{"compound": "tetragonal Fr2 Li1 Na1 Se2", "space_group": "P-4m2, #115", "system": "+3% uniaxial strain along [100]", "method": "DFT-PBEsol", "onset energy of strong light absorption (abs. coeff. 10/μm) [eV]": 3.080, "589 nm reflectivity [%]": 19.88, "n(589 nm)": 2.592, "imaginary part of the refractive index at 589 nm": 0.194, "n(193 nm)": 1.358, "imaginary part of the refractive index at 193 nm": 1.389}
{"compound": "scheelite LuVO4", "system": "+3% uniaxial strain along [110], other dimensions held", "method": "DFT-PBEsol", "onset energy of strong light absorption (abs. coeff. 10/μm) [eV]": 3.032, "589 nm reflectivity [%]": 19.39, "n(589 nm)": 2.574, "imaginary part of the refractive index at 589 nm": 0.000, "n(193 nm)": 2.127, "imaginary part of the refractive index at 193 nm": 1.090}
{"compound": "Al2SSeTe", "space_group": "P1", "method": "TASK", "onset energy of strong light absorption (abs. coeff. 10/μm) [eV]": 4.389, "589 nm reflectivity [%]": 15.14, "n(589 nm)": 2.274, "imaginary part of the refractive index at 589 nm": 0.000, "n(193 nm)": 2.529, "imaginary part of the refractive index at 193 nm": 1.379}
{"compound": "tetragonal Ag1 Cu1 F2 Pb2 S2", "space_group": "P-4m2, #115", "method": "TASK", "onset energy of strong light absorption (abs. coeff. 10/μm) [eV]": 2.457, "589 nm reflectivity [%]": 23.12, "n(589 nm)": 2.852, "imaginary part of the refractive index at 589 nm": 0.000, "n(193 nm)": 2.461, "imaginary part of the refractive index at 193 nm": 1.627}
{"compound": "double perovskite Sr2AlTaO6", "method": "DFT-r2SCAN", "onset energy of strong light absorption (abs. coeff. 10/μm) [eV]": 4.910, "589 nm reflectivity [%]": 12.63, "n(589 nm)": 2.103, "imaginary part of the refractive index at 589 nm": 0.000, "n(193 nm)": 1.562, "imaginary part of the refractive index at 193 nm": 0.832}
{"compound": "trigonal C4 Hf1 Si2 Zr1", "space_group": "P3m1, #156", "method": "r2SCAN-L", "onset energy of strong light absorption (abs. coeff. 10/μm) [eV]": 1.111, "589 nm reflectivity [%]": 26.97, "n(589 nm)": 3.035, "imaginary part of the refractive index at 589 nm": 0.584, "n(193 nm)": 2.374, "imaginary part of the refractive index at 193 nm": 2.444}
{"compound": "rhombohedral double perovskite Ba2BiTaO6", "system": "at 2 GPa", "method": "DFT-r2SCAN", "onset energy of strong light absorption (abs. coeff. 10/μm) [eV]": 3.580, "589 nm reflectivity [%]": 16.68, "n(589 nm)": 2.381, "imaginary part of the refractive index at 589 nm": 0.000, "n(193 nm)": 1.958, "imaginary part of the refractive index at 193 nm": 1.552}
{"compound": "Ca2AlTaO6", "space_group": "Fm-3m", "method": "DFT-HSE06", "onset energy of strong light absorption (abs. coeff. 10/μm) [eV]": 6.078, "589 nm reflectivity [%]": 10.48, "n(589 nm)": 1.958, "imaginary part of the refractive index at 589 nm": 0.000, "n(193 nm)": 2.929, "imaginary part of the refractive index at 193 nm": 0.386}
{"compound": "tetragonal Ca1 Pb4 Te5", "space_group": "I4/m, #87", "method": "DFT-r2SCAN", "onset energy of strong light absorption (abs. coeff. 10/μm) [eV]": 1.748, "589 nm reflectivity [%]": 58.58, "n(589 nm)": 6.332, "imaginary part of the refractive index at 589 nm": 2.718, "n(193 nm)": 0.880, "imaginary part of the refractive index at 193 nm": 1.543}
{"compound": "B3 ZnO", "system": "+1.12% shear strain between [110] and [001]", "method": "DD-RSH-CAM", "onset energy of strong light absorption (abs. coeff. 10/μm) [eV]": 3.315, "589 nm reflectivity [%]": 11.85, "n(589 nm)": 2.050, "imaginary part of the refractive index at 589 nm": 0.000, "n(193 nm)": 1.879, "imaginary part of the refractive index at 193 nm": 0.425, "measured": "unstrained ZnO (P63mc): refractive index 2.01 (at 633 nm)"}
{"compound": "VInO3", "space_group": "P63/mmc", "method": "v2-sregTM", "onset energy of strong light absorption (abs. coeff. 10/μm) [eV]": 2.547, "589 nm reflectivity [%]": 19.77, "n(589 nm)": 2.599, "imaginary part of the refractive index at 589 nm": 0.068, "n(193 nm)": 1.840, "imaginary part of the refractive index at 193 nm": 1.461}
{"compound": "monoclinic H4 Si1", "space_group": "C2/c, #15", "method": "rev-vdW-DF2", "onset energy of strong light absorption (abs. coeff. 10/μm) [eV]": 6.624, "589 nm reflectivity [%]": 6.427, "n(589 nm)": 1.679, "imaginary part of the refractive index at 589 nm": 0.000, "n(193 nm)": 2.493, "imaginary part of the refractive index at 193 nm": 0.041}